Computed values

Compound & Symmetry & Theory & r2SCAN work of adhesion to Cu(001) [J m-2] \\
\hline
titanium oxide Ti$_{3}$O$_{4}$ & I4/mmm & r2SCAN meta-GGA & 0.98 \\